First-principles data

Ca2CoVO5 (Ima2) by r²SCAN+U => formation energy -2.61 eV per atom
triclinic Ca2 Fe3 O8 (P1̄) by r2SCAN => calculated smallest direct gap 1.29 eV
tetragonal Li2 Si2 Y1 (P4/mmm) by PBE => formation energy -0.44 eV per atom
orthorhombic Cs1 Na1 Pt1 (Pnma) by PBE => volume 31.9 Å^3/atom
orthorhombic As2 O3 (P2₁2₁2₁) by r²SCAN+D4 => formation energy -1.27 eV per atom [measured: As2 O3 (phase not stated): formation enthalpy -157 kcal/mol (298 K)]
triclinic B14 Be3 (P1) by r²SCANh => formation energy -0.01 eV per atom
Pa2CuSn6 (Fm-3m) by r2SCAN => shear modulus G 7 GPa, E 21 GPa
LiBaP (P63/mmc) by r²SCAN+rVV10 => magnetization M 0.00 μB/atom